- Ba2MgAlSi2 (barium magnesium aluminum silicide) (Ibam, no. 72): DFT (r2SCAN) magnetic polarization J 0.048 T, spin polarization P at the Fermi energy 70 %
- NaSnAsSe3 (P21/m): r2SCAN+rVV10 volume 24.7 Å3/atom
- Ca2Fe(BO3)2 (C2/m, no. 12): r2SCAN+U ⟨V_Bader⟩(Ca) 11.6 Å³, ⟨V_Bader⟩(Fe) 9.2 Å³, ⟨V_Bader⟩(B) 1.5 Å³, ⟨V_Bader⟩(O) 13.5 Å³
- Cs2NaAu3(CN)6 (P63/mmc, no. 194): DFT (r2SCAN) unsigned quadrupole coupling constant (QCC) of N 3.89 MHz, highest pure quadrupole resonance frequency of nitrogen 3.05 MHz
- La4Ni2Al5 intermetallic (P2/m, no. 10): DFT (r2SCAN) Al–Al nearest-neighbor distance 2.69 angstrom, dNN(Ni–Al) 2.71 angstrom, dNN(La–Ni) 2.91 angstrom
- GaSn (Pmmn): DFT (r2SCAN) electronic density of states at the Fermi level N(EF) 0.41 per eV per atom
- Cs3Nb2Se11 (cesium niobium selenide) (P21/c, no. 14): r2SCAN+rVV10 ⟨V_Bader⟩(Cs) 38.9 Å³, ⟨V_Bader⟩(Nb) 13.4 Å³, ⟨V_Bader⟩(Se) 34.2 Å³
- TiVAl2 (I4/mmm): DFT (r2SCAN) imaginary part of the interband dielectric function at 0.5 eV 33, imaginary part of the interband dielectric function at 0.75 eV 39, imaginary part of the interband dielectric function at 1 eV 24, imaginary part of the interband dielectric function at 1.25 eV 21, imaginary part of the interband dielectric function at 1.5 eV 23, imaginary part of the interband dielectric function at 2 eV 21